Calculated properties

Calculations on Sc<sub>2</sub>SbSe (R-3m, No. 166) with PBEsol (remark: without LO-TO splitting) yield a highest-frequency Γ mode without LO–TO splitting of 244 cm⁻¹. Calculations on CuHg2GaSe3S (P1) with MACE-MPA-0 (machine-learned potential) yield a mean atomic volume of 25.6 Å^3/atom.